Simulation summary

[HSE06 on r2SCAN geometries] amorphous 4:1:1 indium-gallium-zinc oxide, O vacancy holding one H (charge 0; as H on metal; the missing O was bonded to 3 In; nearest metals In at 1.9 Å, In at 2.3 Å, In at 2.8 Å, In at 3.1 Å and Ga at 3.1 Å) (remark: not checked against measurements; a learned potential made the glass; the structure isn't a minimum in HSE06; this form is never the stable one in HSE06): standard deviation of the whole ESR pattern from In, Ga and H hyperfine splittings = 231.7 mT, standard deviation of the whole ESR pattern from In, Ga and H hyperfine splittings (without the nucleus that adds most) = 44.2 mT, participation ratio of the spin (as a share of a cell of about 170 atoms) = 0.043